[MPB, on r²SCAN with the gap of HSE06] LaI3 [R-3c]: smallest centre-to-centre separation of a waveguide pair at λ = 450 nm = 680 nm
[MPB, on r²SCAN with the gap of HSE06] Be4AlPSe4 [Cmc2_1]: smallest centre-to-centre separation of a waveguide pair at λ = 450 nm = 499 nm
[MPB, on r²SCAN with the gap of HSE06] MgI2 [P42/mnm]: smallest centre-to-centre separation of a waveguide pair at λ = 450 nm = 679 nm
[MPB, on r²SCAN with the gap of HSE06] barium metaniobate [Pbam]: smallest centre-to-centre separation of a waveguide pair at λ = 450 nm = 616 nm